Computed values

1. NH2- and NH-covered beta-phase Si3N4(0001) (6.0 and 6.0 per nm², respectively), Ru atom (in C8H10O2Ru; bonded to 6 C, and to N of the surface) of the adsorbed product of the step Ru(dmbd)(CO)3 → Ru(dmbd)(CO)2* + CO (dmbd = 2,3-dimethylbutadiene), areal coverage of 0.67 per square nanometer: PBEsol ΔSCF on r²SCAN+rVV10 geometries (remark: not checked against measurements; the product may have lower forms; less sure for a transition metal in a compound) core-level Ru 3d5/2 binding-energy shift (relative to Ru bonded to 7 C in gaseous Ru(dmbd)(CO)3) -2.41 eV
2. [Ga(C2O4)2(H2O)2]⁻(aq), octahedral, singlet, ligand bound by 4 carboxyl O; ligand, in any protonation state: oxalate: B3LYP-D4/C-PCM with no outer waters highest vibrational wavenumber in the harmonic approximation 3799 cm^-1
3. gaseous TiCl4⁺, doublet, cation of: titanium tetrachloride: ωB97X-D3(BJ) shortest distance from the central titanium atom to a ligand chlorine atom 2.100 Å, maximum centre-to-ligand Ti–Cl distance 2.239 Å, smallest angle between two Ti–Cl bonds at the same Ti atom 73 degrees, θ_max(Cl–Ti–Cl) 116 degrees
4. In-Ga-Zn oxide (amorphous, 3:1:2 metal atomic ratio), Ga atom (bonded to 4 O at 1.82 to 1.89 Å), non-defective cell, melt-quench realization 7: HSE06 on r²SCAN geometries (remark: such values missed their lab check; a learned potential made the glass) NQCC C_Q for Ga-71 8.9 MHz